ωB97M-V//ωB97X-D3(BJ) gives the reaction GeFBr3⁺(g) → GeFBr2⁺(g) + Br(g) (remark: not checked against measurements) an energy change on dissociation at 0 K of 0.98 eV.

ωB97M-V//ωB97X-D3(BJ) predicts that the gas-phase dissociation InH3(AsH3)⁺ (in loosely held pieces) → InH2(AsH3) + H⁺ (remark: not checked against measurements) has an energy change on dissociation at 0 K of 9.10 eV.

ωB97M-V//ωB97X-D3(BJ) gives the gas-phase dissociation S(O)H⁻ → SH⁻ + O (remark: not checked against measurements) an energy change on dissociation at 0 K of 3.19 eV.

ωB97M-V//ωB97X-D3(BJ) predicts that the gas-phase dissociation Al(CH2tBu)Cl2⁻ → Al(CH2tBu)Cl⁻ + Cl (remark: not checked against measurements) has an energy change on dissociation at 0 K of 4.26 eV.

ωB97M-V//ωB97X-D3(BJ) predicts that removal of one neutral PH3 fragment from the free Rh(CO)(PH3)⁻ ion to leave Rh(CO)⁻ (remark: not checked against measurements; unsure, as CCSD(T) disagrees) has an energy change on dissociation at 0 K of 1.51 eV.

ωB97M-V//ωB97X-D3(BJ) predicts that S⁺ loss from the rearranged gas-phase PtS2⁺ ion to give PtS (remark: not checked against measurements; unsure, as CCSD(T) disagrees; a ground state's spin is unsure) has an energy change on dissociation at 0 K of 4.57 eV.

ωB97M-V//ωB97X-D3(BJ) gives the gas-phase dissociation InMe(OSiMe3)⁺ → InMe + OSiMe3⁺ (rearranged) (remark: not checked against measurements) an energy change on dissociation at 0 K of 2.20 eV.

ωB97M-V//ωB97X-D3(BJ) predicts that the gas-phase dissociation RuHCl⁺ → RuCl + H⁺ (remark: not checked against measurements; unsure, as CCSD(T) disagrees) has an energy change on dissociation at 0 K of 7.22 eV.

ωB97M-V//ωB97X-D3(BJ) gives the gas-phase dissociation TiCpCl3⁻ → TiCpCl2⁻ + Cl (remark: not checked against measurements) an energy change on dissociation at 0 K of 4.25 eV.

ωB97M-V//ωB97X-D3(BJ) predicts that the gas-phase dissociation CrO(OH)⁺ → Cr(OH)⁺ + O (remark: not checked against measurements; unsure, as CCSD(T) disagrees) has an energy change on dissociation at 0 K of 3.83 eV.

ωB97M-V//ωB97X-D3(BJ) gives the gas-phase dissociation AgCl(PMe3)⁺ → AgCl⁺ + PMe3 (remark: not checked against measurements) an energy change on dissociation at 0 K of 2.95 eV.

ωB97M-V//ωB97X-D3(BJ) predicts that the gas-phase dissociation HfCl2(NEtMe)⁺ (rearranged) → HfCl2⁺ + NEtMe (remark: not checked against measurements) has an energy change on dissociation at 0 K of 5.17 eV.